Calculated properties

AuIrV₆ in No. 200
functional: DFT-r2SCAN
dNN(V–V): 2.34 Å
shortest V–Ir distance: 2.67 Å
shortest V–Au distance: 2.70 Å

HgSnF6 in R-3
functional: DFT-r2SCAN
shortest Sn–F distance: 1.98 Å
shortest Hg–F distance: 2.30 Å